## baddeleyite-type HfO2, complex of a niobium atom occupying a hafnium lattice site and a vacant oxygen site, oxygen site having 4 hafnium neighbours, mean distance 2.20 Å, excess of spin-up over spin-down worth 1 μB at charge -2 and 2 μB at charge -3, charge -3 relaxed to a metastable form
HSE results
remark: one charge would lose its carrier to a band; such values missed their lab check
ΔE_rel at q = -2, initial geometry q = -3: 0.82 eV
Huang–Rhys factor in charge state -2, starting from the geometry of charge state -3: 23
ħΩ (charge -2, -2/-3 configuration coordinate): 27 meV
ħΩ (charge -3, -2/-3 configuration coordinate): 26 meV

## HfZrO4 (Pc), complex of an aluminum atom occupying a zirconium lattice site and a carbon atom occupying an oxygen lattice site, chemically ordered alloy, most stable configuration at every charge state
r²SCAN results
remark: the supercell may bias an open shell's anisotropy; not checked against measurements
slope of the defect formation energy versus biaxial strain in the (001) plane (tensile positive) for charge state 0: 13 meV/%
slope of defect formation energy vs. axial tensile strain, uniaxial stress in the [100] direction, q = 0: 35 meV/%

## bare W(110), reaction Mo(CO)6 → Mo(CO)5* + CO* at a full inhibitor layer of ethanethiol (bound by EtSH → C2H5S* + ½ H2; 6.1 per nm²), 1.48 nm² cell, gas at 10 Pa
transition-state theory on optB88-vdW//r2SCAN+rVV10 results
remark: not checked against measurements; the inhibitors move aside, over an unknown barrier; with estimated vibrations
Arrhenius activation energy for reaction from the adsorbed state (250 °C): 2.60 eV
base-10 logarithm of the unimolecular rate constant from the adsorbed state in s⁻¹ at 250 °C: -15.1
log10 of the reverse rate constant in s⁻¹ at 250 °C: -7.5
log10 of the reaction probability per impingement at T = 250 °C: -28.3

## sinoite (Si2N2O), complex of an oxygen-on-nitrogen antisite defect and a vacant nitrogen site, charge -2, atom: O with 2 Si at 1.64 to 1.71 Å, part of the defect
r2SCAN ΔSCF results
remark: such values missed their lab check
O 1s binding energy shift with respect to the pristine bulk: -3.05 eV
O 1s initial-state CLS vs. defect-free bulk: -2.47 eV
screening contribution to the O 1s binding-energy shift with respect to the pristine crystal: -0.58 eV

## H-Si(111) surface with each top Si atom singly terminated, etch step (*Si)GeH2(OH) → *Si(OH) + GeH2(g) (GeH2 leaving), cell area 1.15 nm²
rev-vdW-DF2//r2SCAN+rVV10 results
remark: r2SCAN+rVV10 missed its lab check on desorption
reaction energy E_rxn with the separated products as the final state: 1.48 eV

## HF adsorbed at 2.1 nm⁻² on hydroxylated bixbyite Y2O3(111) bearing 3.1 bridge-bonded OH per nm², 1.94 nm² supercell
r2SCAN+rVV10 results
mean Bader charge of added H bonded to 1 O: 0.54 e
d(H-O), mean for added H bonded to 1 O: 0.961 Å

## amorphous SiO2 with 4.1 OH/nm², band of the antisymmetric deformation of CH3 bonded to C (2 modes per cell) at the reacting site after the step O-H* + Si(nPr)Cl3 → O-Si(nPr)Cl2* + HCl, 1.5 nm² surface cell
r2SCAN+rVV10 results
remark: not checked against measurements; one small patch, and a learned potential made the glass; the product may have lower forms
out-of-plane IR intensity per cell: 6.3 km/mol

## Sc in place of Hf at the 180° domain wall on (100) in polar orthorhombic (Pca21) HfO2, with the tetragonal pattern kept and the polar layers in register, charge -1, defect at (0, 0, 0) of the non-polar parent's cell, one defect per 51 Å² of wall
r2SCAN+rVV10 results
distance from Sc to its nearest bonded neighbor at the lowest-energy domain-wall site: 2.04 Å
Bader partial charge of the scandium atom at its most favorable site at the domain wall: 2.13 e
shortest scandium bond in the energetically preferred domain: 2.04 Å
Bader charge on Sc in the energetically favored domain: 2.14 e

## Ru(0001) with 1.0 Cl/nm² on the terrace, etch step *RuO3 + *Cl → RuO3Cl(g) (the Ru is an adatom, and takes Cl from the terrace), 1.01 nm² supercell
rev-vdW-DF2//r2SCAN+rVV10 results
remark: not checked against measurements; a higher saddle may lie on the way; a lower path may exist; the open-shell product is less sure
largest cumulative energy rise from any state to a later one on the reaction and desorption pathway: 6.17 eV

## F interstitial in amorphous InGaZnO4, site of a threefold-coordinated fluoride anion at charge -1, F bound to Ga at 1.88 Å and In at 2.49 and 2.56 Å, E_F at the bottom of the conduction band, with respect to ½F2
DD-PBE0 results
remark: a learned potential made the glass; not checked against measurements; one site in one model
E_form, charge state -1: -3.28 eV

## 4H-SiC (P6_3mc), cobalt interstitial defect, 4H polytype, charge +1, spin 1, about C3v symmetry, nucleus: C with 4 Si at 1.88 to 1.90 Å, 5.01 Å from the atom with the most spin, mean of 6 alike
HSE results
carbon-13 contact hyperfine coupling: 1.41 MHz
axial component b of the carbon-13 hyperfine tensor (A∥ = a + 2b): 0.20 MHz
N↑ − N↓ in the atom's Voronoi cell: 0.002 electrons
p-orbital spin population in the atom's PAW sphere: 0.001 electrons

## Sn at the Mo/β-Si3N4 coincidence phase boundary, (110) plane of Mo against (0001) plane of β-Si3N4, A = 1.05 nm² per solute, coincidence lattice of 15:2 surface meshes, azimuthal rotation 19.5°, Si3N4 strained by 3.6% and 1.5%
r²SCAN results
remark: not checked against measurements; an idealized interface, with no sites tried inside the Si3N4
impurity segregation energy from substitutional solution in bulk molybdenum, energetically most favourable site (negative if bound): -1.11 eV

## a shorted capacitor of polar (Pca21) Hf0.5Zr0.5O2 (001) between Mo(110) electrodes, 8 cation planes thick, ordered alloy, bcc Mo strained to fit the film, abrupt single-domain model, polarization counted from cubic fluorite, with La in place of all the outermost cations and 1/2 O removed for each outermost cation at its top interface
PBEsol with a finer k-mesh on r2SCAN+rVV10 geometries results
remark: not checked against measurements
net energy change on reversing the polarization from down to up: -0.44 J/m2

## intact Ge–Ge bond close to the GeO2/Ge(001) interface, 1.1 Å into the Ge from interface 1, total charge 0, reaction: Ge-Ge + HF → Ge-F + H-Ge
HISS results
remark: one path at one site in one model; not checked against measurements
energy of the initial state with respect to the neutral site plus free HF: -0.12 eV
ΔE_TS vs. neutral site + HF(g): 2.66 eV
energy of the final state with respect to the neutral site plus free HF: 1.28 eV

## carbon dangling bond back-bonded to three silicon atoms near the interface of SiO2 on the polar basal faces of 4H-SiC (model #3), 0.7 Å into the 4H-SiC from interface 2, the C face, (000-1), of 4H-SiC against SiO2, total charge 0, reaction: C• + H2 → C-H + H
RPBE + transition-state theory with a kT/h prefactor results
remark: one path at one site in one model; the same calculation in HSE06 missed its lab check
log₁₀ of the forward reaction rate (s⁻¹) including zero-point energy at 125 °C: 10.6
log₁₀ of the forward reaction rate (s⁻¹) including zero-point energy at 400 °C: 11.8

## gas-phase reaction ZrCl3(NMe2) → ZrCl3 + NMe2
r2SCAN-D4//PBE0-D3(BJ) results
remark: not checked against measurements
BDE at 298 K: 359.5 kJ mol⁻¹

## Si(001) with an overlayer of Si3N4, N atom (bonded to 4 Si at 1.83 to 1.95 Å; 5.4 Å from the defect's centre; 0.6 Å into the amorphous Si3N4 from the interface) at a Si vacancy with added 2 H (charge +1; spin moment 1 μB; 3.8 Å into the Si from the interface) in a stack
PBEsol ΔSCF on HSE06 geometries results
remark: atoms' shifts narrowly missed their lab check; one small model of the interface; the mean of any spin-split line
N 1s binding energy shift relative to the average inside the defect-free amorphous Si3N4: 1.39 eV

## the gas-phase reaction CdEt → Cd + Et
a collision-limit estimate on CCSD(T)//PBE0-D3(BJ) results
remark: not checked against measurements; at the collision or kT/h limit
log10 of an upper bound on the high-pressure rate constant in s⁻¹ at 200 °C: 13.0
log10 of an upper bound on the high-pressure rate constant in s⁻¹ at 300 °C: 13.1

## the reaction Mo(OH)F4* → MoOF4* + H* on Mo(110)
harmonic transition-state theory on optB88-vdW//rev-vdW-DF2 results
remark: the same calculation in rev-vdW-DF2 missed its lab check on barriers
log10 of the forward rate coefficient in s⁻¹ at 200 °C: 5.1
log10 of the forward rate coefficient in s⁻¹ at 300 °C: 6.7
log10 of the forward rate coefficient in s⁻¹ at 400 °C: 7.8
log10 of the reverse reaction rate per site in s⁻¹ at unit coverages and 300 °C: -0.7

## InP, strontium atom occupying an indium lattice site
DD-RSH-CAM results
remark: a charge may not be stable; this method missed its lab check
E(+1/0) - E_VBM: 0.30 eV
E_CBM - E(+1/0): 1.15 eV
E(0/-1) - E_VBM: 0.36 eV
E_CBM - E(0/-1): 1.09 eV

## NaGe6As6 (C2/m), structure optimized with r2SCAN, axes chosen so that a > c > b
r2SCAN + spin-orbit coupling + Boltzmann transport with a constant mean free path results
remark: the same calculation in r2SCAN missed its lab check; so anisotropic that a polycrystal's value can lie far from the mean
Hall carrier concentration n_H at 295 K (from the magnitude of the mean R_H): 0.585 ×10²² cm⁻³
Hall mobility at 295 K divided by the mean free path in nm: 2.86 cm²/(V s)

## Al(CH3)I2 adspecies on the Al termination of Al3Ta(110)
detailed balance with unit sticking on RPBE//rev-vdW-DF2 results
remark: the same calculation in rev-vdW-DF2 missed its lab check on binding energies
log10(k_d/s⁻¹) for desorption at 200 °C: 5.8
log10(k_d/s⁻¹) for desorption at 300 °C: 7.8
log10(k_d/s⁻¹) for desorption at 400 °C: 9.2

## otherwise uncovered (10-10) surface of GaN, reaction N2H4(g) + H* → N2H3* + H2(g) (exchange with a surface group; the molecule's H atom bonds to the surface group's H atom, and the rest of the molecule stays on the surface) at a surface Ga atom, 1.32 nm² supercell
HSE06-D3(BJ)//r2SCAN+rVV10 results
remark: not checked against measurements; the barrier may be largely the molecule's release from another site
activation barrier from the adsorbed state: 2.17 eV
E_TS − E(separated reactants): 0.05 eV
reverse activation energy from the adsorbed products: 1.33 eV

## an isolated pair of neutral He and Be atoms, lowest electronic state found, relative to the separate atoms
scalar-relativistic LDA results
remark: not checked against measurements
E_int at R = 1.2 Å: 2.363 eV
E_int at R = 1.3 Å: 1.875 eV
E_int at R = 1.4 Å: 1.514 eV
E_int at R = 1.5 Å: 1.229 eV
E_int at R = 1.6 Å: 0.994 eV
E_int at R = 1.8 Å: 0.633 eV

## rutile MgF2, oxygen atom occupying a fluorine lattice site
HSE results
nearest-neighbor O-Mg distance (charge state +1): 2.10 Å
O dopant offset from the lattice site at q = +1: 0.44 Å
nearest-neighbor O-Mg distance (charge state -1): 1.86 Å
O dopant offset from the lattice site at q = -1: 0.01 Å

## gas-phase reaction MoO2Br2 + SiCl(OSiH3)3 → MoO(OSi(OSiH3)3)Br2Cl, second reactant: a molecular model of a chloride; surface modeled: silica
PBE0-D3(BJ)//ωB97X-D3(BJ) results
remark: not checked against measurements; another of the model's groups binds in the highest saddle, which may lie too low
enthalpic barrier at 298 K from infinitely separated reactants along the singlet reaction path: 63.7 kJ mol⁻¹

## Ge(SiH3)4(g) dissociating to Ge(SiH3)3(g) and SiH3(g)
B2GP-PLYP-D3(BJ)//ωB97X-D3(BJ) results
remark: not checked against measurements
dissociation energy at 0 K: 3.00 eV

## SF6/r-TiO2(110) (clean), molecular adsorption, coverage 0.87 nm⁻²
r2SCAN+rVV10 results
remark: not checked against measurements; depends on the slab's thickness
adsorption energy (negative if bound): -0.49 eV

## Ni-substituted Σ5 (310)[001] STGB (Al site) of CsCl-type RuAl, GB solute coverage = 1.18 atoms nm⁻²
LDA + Landauer transport results
remark: the same calculation in r2SCAN missed its lab check on pure metals' clean boundaries; what a magnetic solute adds depends strongly on the functional; the functionals differ on the solute's moment; may not be converged; its magnetic state is unsure
spin-up resistance-area product: 4.50 fΩ m²
spin-down resistance-area product: 4.50 fΩ m²

## gaseous AuI2, name: gold diiodide
PBE0-D3(BJ)//ωB97X-D3(BJ) results
remark: not checked against measurements; includes a large, rough spin-orbit shift; probably a little low, as the bonds to iodine come out too short
EA_vert: 3.79 eV
anion vertical electron detachment energy (VEDE): 3.91 eV

## gaseous MoO2Et, name: ethyldioxomolybdenum
ωB97M-V//ωB97X-D3(BJ) results
remark: not checked against measurements
IP_vert: 8.43 eV
adiabatic ionisation energy: 8.26 eV
EA_vert: 1.33 eV
adiabatic electron affinity (rearranged anion): 2.73 eV
VDE (rearranged anion): 3.53 eV

## (001) slab in vacuum with 2 cation layers cleaved from bulk θ-Al2O3 (space group C2/m), indices in the a, b, c = 11.8, 2.9, 5.6 Å setting, adsorbate-free
HSE06 on r2SCAN+rVV10 geometries results
remark: not checked against measurements
energy of the crystal that it was cut from relative to the bulk α (corundum, R-3c) phase: 44.9 meV per cation